| formula | symmetry | functional | result |
|---|---|---|---|
| Mo₂TaW | Cmmm | EAM (force field) | Voigt–Reuss–Hill shear modulus 113.3 GPa; Young's modulus E in the Hill approximation 296.7 GPa; VRH Poisson's ratio 0.310; longitudinal sound velocity vl (polycrystalline) 5.373 km/s; isotropic aggregate VS 2.820 km/s; Debye temperature from elastic wave velocities 370.9 K |
| Mg₄O₂S₃Sr | Cm | r2SCAN | density ρ 3.184 g/cc; average nearest-neighbour interatomic distance 2.272 Å; lattice constant a 12.18 Å; lattice parameter b 3.490 Å; lattice constant c 8.575 Å; lattice angle β of the conventional cell 116.5 degrees |